DFT results

| formula | symmetry | case | functional | remark | result |
|---|---|---|---|---|---|
| Ti4Zn2CN | P-3m1 | - | r²SCAN | - | number of 3d electrons per titanium atom in filled states 2.8; occupied Ti 3d band center relative to the Fermi level -2.19 eV; number of 3d electrons per zinc atom in filled states 9.9; occupied Zn 3d band center relative to the Fermi level -6.88 eV; number of 2p electrons per carbon atom in filled states 3.4; occupied C 2p band center relative to the Fermi level -3.46 eV |
| SrAl2Te4 | P4/nbm | - | r2SCAN+rVV10 shifted to the HSE06 gap | - | RI at 589 nm (polarization ⊥ c) 2.75; refractive index for 589 nm light polarised parallel to the c-axis 3.00 |
| Ti3Ir | Fm-3m | 193Ir Mössbauer spectrum | r²SCAN | - | Ir Mössbauer isomer shift with respect to iridium metal 1.72 mm/s |
| tetragonal ScZr2Ti2 | P4/mbm | - | r²SCAN | - | Sc-3d N(EF) per eV per Sc atom 0.83; Zr-4d N(EF) per eV per Zr atom 1.10; Ti-3d N(EF) per eV per Ti atom 1.07 |
| rhombohedral Sb4Se3 | R-3m | - | r2SCAN+rVV10 | metallic, and in good metals electrons carry most of the heat | B/G ratio 1.69; compressional wave velocity 3.27 km/s; shear-wave speed cs 1.88 km/s; average elastic wave velocity vm 2.09 km/s; Debye temp. 204 K; κL,min 0.42 W/mK |
| monoclinic Y2O2(SO4) | C2/c | - | r²SCAN | - | mean Y Bader volume 12.5 Å^3; mean S Bader volume 3.2 Å^3; mean O Bader volume 12.9 Å^3 |
| tetragonal Pd9Al2Bi | P4/mmm | - | r²SCAN | - | unscreened free-electron (Drude) plasma energy 3.37 eV; smallest principal Drude plasma energy ħω_p 3.31 eV; −ε1/ε2 at 633 nm 0.17; solar absorptivity of the opaque material 37 %; luminous transmittance of a 10 nm thick film 15 %; bandwidth of hyperbolic dispersion 0.00 eV |
| PtAuF6 | P-1 | - | r²SCAN | - | mean Pt Bader volume 12.3 Å^3; mean Au Bader volume 18.7 Å^3; mean F Bader volume 13.5 Å^3 |
| orthorhombic TaRh2Au | Pmmn | - | r²SCAN | - | unscreened plasma frequency 3.51 eV; rms Fermi velocity ⟨v_F²⟩^(1/2) 3.61 ×10⁵ m/s; resistivity–mean free path product (ρλ) 16.4 ×10⁻¹⁶ Ω m²; minimum unscreened plasma frequency 3.00 eV; max. plasma freq. 3.85 eV; product of bulk resistivity and mean free path (ρ0λ) along the optimal axis 13.2 ×10⁻¹⁶ Ω m² |
| hexagonal Ag2AuV3S6 | P-62m | - | r²SCAN | - | ΔHf -0.82 eV per atom |
| La5Pt4Au | Immm | - | r²SCAN | - | imaginary part of the interband dielectric function at 0.5 eV 9.0; imaginary part of the interband dielectric function at 0.75 eV 6.1; imaginary part of the interband dielectric function at 1 eV 14; imaginary part of the interband dielectric function at 1.25 eV 26; imaginary part of the interband dielectric function at 1.5 eV 36; imaginary part of the interband dielectric function at 2 eV 16 |
| orthorhombic Ra2NpS4 | Pbam | - | r2SCAN+rVV10 | - | magnetic polarization J 0.16 T |